First-principles data

When a single Ti adatom on monolayer WS2 under 3% of biaxial tension is calculated with HSE06+D3(BJ)//r²SCAN+rVV10 (remark: the same calculation in r2SCAN+rVV10 missed its lab check on metal adatoms), the E_b of the adatom relative to the free atom (negative = bound) is -2.068 eV.

We ran GGA-PBEsol on an isolated W adatom on Cu(100) with 25% Au in the top layer (remark: the same calculation in r2SCAN+rVV10 missed its lab check on metal adatoms; the adatom is metastable, as it's lower once it enters or rearranges the surface; the adatom is partly embedded, or the surface buckles under it; functionals disagree on its spin; the added element's arrangement is assumed) and found that its E_b of the adatom relative to the free atom (negative = bound) is -4.051 eV.

We ran GGA-PBEsol on an individual S atom on the (0001) surface of Hf (remark: not checked against measurements) and found that its E_b of the adatom relative to the free atom (negative = bound) is -6.993 eV.

We ran GGA-PBEsol on an individual F atom on the (211) surface of Mo (remark: not checked against measurements) and found that its E_b of the adatom relative to the free atom (negative = bound) is -5.993 eV.

When a single Ru adatom on Ta(110) with Mn in a quarter of its top layer is calculated with RPBE (remark: the same calculation in r2SCAN+rVV10 missed its lab check on metal adatoms; the clean slab's structure differs between functionals; the added element's arrangement is assumed), the E_b of the adatom relative to the free atom (negative = bound) is -6.096 eV.

When an individual Sn atom on the (211) surface of W is calculated with RPBE (remark: the same calculation in r2SCAN+rVV10 missed its lab check on metal adatoms), the E_b of the adatom relative to the free atom (negative = bound) is -4.476 eV.

When Pd_1 on clean TaC(100) is calculated with r²SCAN+rVV10 (remark: this method missed its lab check on metal adatoms), the E_b of the adatom relative to the free atom (negative = bound) is -3.649 eV.

We ran GGA-PBEsol on an individual P atom on the (100) surface of Au (remark: not checked against measurements) and found that its E_b of the adatom relative to the free atom (negative = bound) is -4.594 eV.

We ran r²SCAN+rVV10 on a single Al adatom on bare MgO(100) (remark: this method missed its lab check on metal adatoms) and found that its E_b of the adatom relative to the free atom (negative = bound) is -1.474 eV.

When an isolated Co adatom on Ru(0001) with 25% Mg in the top layer is calculated with GGA-PBEsol (remark: the same calculation in r2SCAN+rVV10 missed its lab check on metal adatoms; the added element's arrangement is assumed), the E_b of the adatom relative to the free atom (negative = bound) is -5.156 eV.

We ran GGA-PBEsol on a single palladium adatom on 4H-SiC(0001) bearing one H on each top Si atom (remark: the same calculation in r2SCAN+rVV10 missed its lab check on metal adatoms) and found that its E_b of the adatom relative to the free atom (negative = bound) is -3.042 eV.

When a single Ir adatom on Ag(110) is calculated with GGA-PBEsol (remark: the same calculation in r2SCAN+rVV10 missed its lab check on metal adatoms; the adatom is metastable, as it's lower once it enters or rearranges the surface; functionals disagree on its spin), the E_b of the adatom relative to the free atom (negative = bound) is -5.209 eV.